Calculated properties

At the B2GP-PLYP-D3(BJ)//ωB97X-D3(BJ) level, the gas-phase dissociative ionization e⁻ + Si(OMe)3(OAc) → Si(OMe)3 + OAc⁺ (rearranged) + 2 e⁻ (remark: not checked against measurements) shows a thermochemical threshold at 0 K of 13.00 eV. At the B2GP-PLYP-D3(BJ)//ωB97X-D3(BJ) level, the WOI⁻ + I dissociation channel of electron attachment to an isolated WOI₂ molecule (remark: not checked against measurements; a ground state's spin is unsure) shows a thermochemical threshold at 0 K of 1.68 eV. At the r2SCAN-D4//ωB97X-D3(BJ) level, the PbH₃⁻ + H dissociation channel of electron attachment to an isolated PbH₄ molecule (remark: not checked against measurements) shows a thermochemical threshold at 0 K of 0.57 eV. At the ωB97M-V//ωB97X-D3(BJ) level, Br⁺ fragment ion production via e⁻ + SiCl₂Br → SiCl₂ + Br⁺ + 2e⁻ in the gas phase (remark: not checked against measurements) shows a thermochemical threshold at 0 K of 13.65 eV. At the B2GP-PLYP-D3(BJ)//ωB97X-D3(BJ) level, the gas-phase ion-pair dissociation e⁻ + MnH(CO)₃ → Mn(CO)₃⁺ + H⁻ + e⁻ (remark: not checked against measurements; a ground state's spin is unsure; spin-contaminated) shows a thermochemical threshold at 0 K of 8.62 eV. At the CCSD(T)//ωB97X-D3(BJ) level, the ionizing electron–AlCl₃(AsH₃) collision in the gas phase that yields the AlCl₃ cation, a neutral AsH₃ fragment and 2 free electrons (remark: not checked against measurements) shows a thermochemical threshold at 0 K of 12.14 eV. At the r2SCAN-D4//ωB97X-D3(BJ) level, the gas-phase dissociative electron attachment e⁻ + RhCp(CO)(N2) → Rh(CO)(N2) + Cp⁻ (remark: not checked against measurements) shows a thermochemical threshold at 0 K of 1.66 eV. At the PBE0-D3(BJ)//ωB97X-D3(BJ) level, the gas-phase dissociative electron attachment e⁻ + WO(OMe) → WO⁻ + OCH3 (remark: not checked against measurements) shows a thermochemical threshold at 0 K of 3.44 eV.